Computed values

At the r2SCAN level, Ca2Cu4ZnSi3 (space group P-4m2) shows an interband ε2 (3 eV) of 8.0 and an interband ε2 (5 eV) of 7.2.
At the r2SCAN level, Y4AsPSe2 (space group No. 10) shows an interband ε2 (0.5 eV) of 3.8, an interband ε2 (0.75 eV) of 2.7, an interband ε2 (1 eV) of 6.6, an interband ε2 (1.25 eV) of 3.2, an interband ε2 (1.5 eV) of 1.7 and an interband ε2 (2 eV) of 1.0.
At the r2SCAN level, Cr2FeNi9 (space group No. 123) shows an interband ε2 (0.5 eV) of 82, an interband ε2 (0.75 eV) of 63, an interband ε2 (1 eV) of 45, an interband ε2 (1.25 eV) of 43, an interband ε2 (1.5 eV) of 38 and an interband ε2 (2 eV) of 30.
At the r2SCAN level, BaPt2ZnIn (space group No. 119) shows an interband ε2 (3 eV) of 12 and an interband ε2 (5 eV) of 4.3.
At the r2SCAN level, Sc2CoZn3 (space group No. 166) shows an interband ε2 (0.5 eV) of 65, an interband ε2 (0.75 eV) of 33, an interband ε2 (1 eV) of 27, an interband ε2 (1.25 eV) of 25, an interband ε2 (1.5 eV) of 24 and an interband ε2 (2 eV) of 18.
At the r2SCAN level, ScHfZr2O (space group No. 123) shows an interband ε2 (3 eV) of 11 and an interband ε2 (5 eV) of 7.1.
According to r2SCAN, MnPd3Al2 (space group No. 123) has an interband ε2 (3 eV) of 8.5 and an interband ε2 (5 eV) of 6.6.
At the r2SCAN level, Ti2GaAl2 (space group No. 83) shows an interband ε2 (0.5 eV) of 67, an interband ε2 (0.75 eV) of 44, an interband ε2 (1 eV) of 34, an interband ε2 (1.25 eV) of 28, an interband ε2 (1.5 eV) of 26 and an interband ε2 (2 eV) of 18.
According to r2SCAN, MgPdAuGa (space group Pmmm) has an interband ε2 (0.5 eV) of 45, an interband ε2 (0.75 eV) of 17, an interband ε2 (1 eV) of 10, an interband ε2 (1.25 eV) of 10, an interband ε2 (1.5 eV) of 13 and an interband ε2 (2 eV) of 11.
According to r2SCAN, SrMgAl (space group No. 12) has an interband ε2 (3 eV) of 8.4 and an interband ε2 (5 eV) of 2.8.
At the r2SCAN level, Mg3Au13 (space group No. 99) shows an interband ε2 (0.5 eV) of 154, an interband ε2 (0.75 eV) of 77, an interband ε2 (1 eV) of 28, an interband ε2 (1.25 eV) of 17, an interband ε2 (1.5 eV) of 9.4 and an interband ε2 (2 eV) of 4.9.
At the r2SCAN level, PrZnSn (space group No. 194) shows an interband ε2 (0.5 eV) of 2.4, an interband ε2 (0.75 eV) of 10, an interband ε2 (1 eV) of 28, an interband ε2 (1.25 eV) of 32, an interband ε2 (1.5 eV) of 30 and an interband ε2 (2 eV) of 18.
At the r2SCAN level, Li4TaO5 (space group No. 87) shows an interband ε2 (3 eV) of 0.20 and an interband ε2 (5 eV) of 0.41.
At the r2SCAN level, ScPd2Si2 (space group Cmc21) shows an interband ε2 (0.5 eV) of 50, an interband ε2 (0.75 eV) of 39, an interband ε2 (1 eV) of 31, an interband ε2 (1.25 eV) of 24, an interband ε2 (1.5 eV) of 21 and an interband ε2 (2 eV) of 16.
According to r2SCAN, W3Al4 (space group No. 139) has an interband ε2 (0.5 eV) of 44, an interband ε2 (0.75 eV) of 29, an interband ε2 (1 eV) of 24, an interband ε2 (1.25 eV) of 20, an interband ε2 (1.5 eV) of 12 and an interband ε2 (2 eV) of 13.
According to r2SCAN, V3MoRu2 (space group No. 65) has an interband ε2 (0.5 eV) of 78, an interband ε2 (0.75 eV) of 47, an interband ε2 (1 eV) of 72, an interband ε2 (1.25 eV) of 72, an interband ε2 (1.5 eV) of 42 and an interband ε2 (2 eV) of 36.
At the r2SCAN level, Y3Ru2Zn9 (space group Immm) shows an interband ε2 (3 eV) of 9.9 and an interband ε2 (5 eV) of 6.6.
At the r2SCAN level, MgNbNi2Sn2 (space group No. 160) shows an interband ε2 (0.5 eV) of 19, an interband ε2 (0.75 eV) of 15, an interband ε2 (1 eV) of 11, an interband ε2 (1.25 eV) of 20, an interband ε2 (1.5 eV) of 18 and an interband ε2 (2 eV) of 18.
At the r2SCAN level, Ti4Ir5Al (space group No. 123) shows an interband ε2 (0.5 eV) of 69, an interband ε2 (0.75 eV) of 35, an interband ε2 (1 eV) of 27, an interband ε2 (1.25 eV) of 14, an interband ε2 (1.5 eV) of 11 and an interband ε2 (2 eV) of 16.
At the r2SCAN level, BaAl2GeSi (space group P3m1) shows an interband ε2 (0.5 eV) of 1.1, an interband ε2 (0.75 eV) of 0.90, an interband ε2 (1 eV) of 8.0, an interband ε2 (1.25 eV) of 13, an interband ε2 (1.5 eV) of 10 and an interband ε2 (2 eV) of 8.5.
According to r2SCAN, HfNbSn (space group No. 129) has an interband ε2 (0.5 eV) of 46, an interband ε2 (0.75 eV) of 37, an interband ε2 (1 eV) of 33, an interband ε2 (1.25 eV) of 31, an interband ε2 (1.5 eV) of 24 and an interband ε2 (2 eV) of 18.
According to r2SCAN, V3CrB4 (space group Pmm2) has an interband ε2 (3 eV) of 16 and an interband ε2 (5 eV) of 11.
According to r2SCAN, Ti2WZn (space group No. 225) has an interband ε2 (3 eV) of 18 and an interband ε2 (5 eV) of 9.7.
At the r2SCAN level, YRhPt2Si2 (space group No. 164) shows an interband ε2 (0.5 eV) of 32, an interband ε2 (0.75 eV) of 14, an interband ε2 (1 eV) of 16, an interband ε2 (1.25 eV) of 21, an interband ε2 (1.5 eV) of 28 and an interband ε2 (2 eV) of 15.